Calculations on ZnSc4C2S (P-6m2) with optPBE-vdW (remark: doubtful: it includes the strain energy of another functional's geometry) yield an enthalpy of formation of -0.96 eV per atom. With DFT-PBEsol, we obtain for trigonal Al2In4AsP5 (P3m1) an enthalpy of formation of -0.30 eV per atom. Calculations on trigonal Be3Cd3S2Se4 (P3m1) with AM05 yield an enthalpy of formation of -0.57 eV per atom. Calculations on trigonal GaIn2N3 (P3m1) with hybrid DFT (HSE06) yield an enthalpy of formation of -0.06 eV per atom. Calculations on tetragonal Zn4VTi (P4/mmm) with MACE-MPA-0 (machine-learned potential) yield an enthalpy of formation of -0.07 eV per atom. With hybrid DFT (HSE06), we obtain for Cs2HgCl (Cmcm) an enthalpy of formation of -1.12 eV per atom. With DFT-PBEsol, we obtain for tetragonal Al2AgPt2Ru (P-4m2) an enthalpy of formation of -0.15 eV per atom. With DFT-PBEsol, we obtain for trigonal Zn3PbSSe3 (P3m1) an enthalpy of formation of -0.56 eV per atom. Calculations on trigonal Sb3AlN3P (P3m1) with DFT (r2SCAN) yield an enthalpy of formation of 0.17 eV per atom. With PET-OMAD-S (machine-learned potential), we obtain for orthorhombic In5P3As2 (Imm2) an enthalpy of formation of -0.20 eV per atom. With DFT-PBEsol, we obtain for rhombohedral TaSrN2 (R-3m) an enthalpy of formation of -1.18 eV per atom. With DFT (LDA), we obtain for rhombohedral Ga2InSe2 (R3m) an enthalpy of formation of -0.35 eV per atom.